First-principles data

According to mBEEF, B2CuPtRh4Sc2 [I4/mmm, no. 139] has a density of states within about 0.4 eV of the Fermi energy of 0.356 states/eV per atom. According to evGW0@r²SCAN, AsCd2Sb3Si2 [C2, no. 5] has a theoretical bandgap energy of 0.87 eV. According to MGGAC, S3SeTe2Zn6 [P3m1, no. 156] has a hole eff. mass (directional harmonic avg.) of 0.391 m0. At the HSE06 hybrid DFT level, BaCu2P2 [P4/nmm, no. 129] shows a heat of formation of -0.55 eV per atom. At the PBEsol+U level, GaN4PZn2 [I-4, no. 82] (under biaxial strain of +1% in the (001) plane) shows a V/N of 10.2 Å3/atom. According to r2SCAN meta-GGA, InGa3N3As [Cm] has a theoretical bandgap energy of 0.00 eV. At the DFT (PBEsol) level, S5Sn4 [I4/m, no. 87] (under biaxial strain of +1.2% in the (110) plane) shows a density of states within about 0.2 eV of the Fermi energy of 0.432 states/eV per atom, an energy relative to the unstrained structure of 1.930 meV per atom and an average in-plane stress (σxx + σyy)/2 (tensile > 0) of 1.075 GPa. At the DFT-LDA level, Pd2Ti [I4/mmm, no. 139] (+1% strain applied along the [100] axis) shows a density of states within about 0.2 eV of the Fermi energy of 0.644 states/eV per atom, a Fermi velocity averaged over the Fermi surface of 3.390 10⁵ m/s and a stress along the uniaxial loading direction (positive for tension) of -2.681 GPa. According to OFR2, AgAlHg2S4 [I-42m, no. 121] has a V/N of 23.2 Å3/atom. At the r2SCAN meta-GGA level, Br2Cl4Cs2Ge [I4/mmm, no. 139] (remark: doubtful) shows a hole eff. mass (directional harmonic avg.) of 1.579 m0. At the PBEsol+DMFT level, HfNV2 [P4/nmm, no. 129] shows a max. long-lived d moment (PM state) of 0.438 Bohr magnetons, a maximum instantaneous local moment of a d shell of 1.933 Bohr magnetons and a quasiparticle mass renormalisation of 1.348. According to r²SCAN+SOC, AlSi2Zr2 [Immm, no. 71] has a theoretical bandgap energy of 0.00 eV. According to SevenNet-l3i5 (machine-learned potential), H4PtSr2 [I4/mmm, no. 139] (under biaxial strain of -1% in the (001) plane) (remark: without LO-TO splitting) has an ω_max(Γ) of 1993 cm^-1. At the PET-OMAD-S (machine-learned potential) level, Al2As3Ga2Sb [R3m, no. 160] shows a bulk modulus of 59 GPa. According to HSE06 hybrid DFT, Fe3Ge2Pb [P-6m2, no. 187] (remark: without LO-TO splitting) has an ω_max(Γ) of 272 cm^-1. According to WC, LaCo [R-3m] has a density of states within about 0.2 eV of the Fermi energy of 1.605 states/eV per atom and a Fermi velocity averaged over the Fermi surface of 1.618 10⁵ m/s. According to DFT (PBEsol), Li2Se2SnTe2Zn [C2, no. 5] has a conduction-band effective mass of 0.14 m0. According to DFT (PBEsol), tetragonal HfO3Sr (under biaxial strain of +1.5% in the (100) plane) has a lowest Γ-point phonon frequency excluding acoustic modes (imaginary reported as negative) of -71.96 cm^-1, a mean clamped-ion dielectric constant of 4.488 and a static refractive index n(0) averaged over directions of 2.119. According to SevenNet-l3i5 (machine-learned potential), InOSr3 [Pm-3m, no. 221] (under biaxial strain of +1% in the (001) plane) has a V/N of 29.2 Å3/atom. According to PET-OMat-S (machine-learned potential), Pt2Ti [I4/mmm, no. 139] (remark: doubtful: the cell is unstable against strain in DFT) has an elastic constant C44 of 75.54 GPa and a Poisson's ratio νH in the Hill approximation of 0.420. According to r²SCAN+D3(BJ), Zr4P2Se3S [Pm] (-2.25% uniaxial strain along [100]) has an energy relative to the unstrained structure of 5.117 meV per atom and a stress along the uniaxial loading direction (positive for tension) of -3.327 GPa. At the MACE-MPA-0+D3(BJ) (machine-learned potential) level, GeNO2Y [Imma, no. 74] shows a V/N of 10.8 Å3/atom. According to WC, bcc Ta has a density of states within about 0.4 eV of the Fermi energy of 1.360 states/eV per atom. At the r²SCAN+rVV10 level, ordered Sc0.875Al0.125N [Cmmm, no. 65] shows a V/N of 11.0 Å3/atom.